formula & symmetry & system & functional & result \\
\hline
orthorhombic Cu1 S2 Ti1 & Pnma & non-spin-polarized & r²SCAN & V/N 16.2 A^3/atom \\
orthorhombic Mo1 Rb2 Se4 & Pnma & - & HSEsol & calculated E_g (direct) 1.58 eV; ρ_calc 4.24 g/cm3; energy relative to competing phases 63 meV/atom \\
rhombohedral Al1 B2 O6 Rh1 & R-3 & - & HSE & calculated bandgap 4.13 eV \\
orthorhombic Sc7 Ti1 Zr1 & Ama2 & - & r²SCAN & calculated bandgap 0.00 eV \\